(100)-oriented orthorhombic Ni4As3Bi surface (Imm2), t_film = 7.3 Å / PBEsol / mean distance to the nearest neighbour: 2.336 Å / distance between the film's outermost nuclei: 5.921 Å / shortest distance between two atoms: 2.244 Å
tetragonal HfO2 (hafnium oxide) (P42/nmc) / PBEsol (remark: doubtful) / mean distance to the nearest neighbour: 2.076 Å / shortest distance between two atoms: 2.076 Å
(100)-oriented orthorhombic platinum monogermanide surface, t_film = 8.7 Å / PBE / mean distance to the nearest neighbour: 2.503 Å / distance between the film's outermost nuclei: 7.890 Å / shortest distance between two atoms: 2.470 Å
monoclinic Ge5SiP6 (Cm), two-dimensional (2D) nanosheet, N = 2 layers / PBE+D3(BJ) / mean distance to the nearest neighbour: 2.338 Å / height between the outermost atoms: 11.00 Å / mean spacing of the layers: 6.149 Å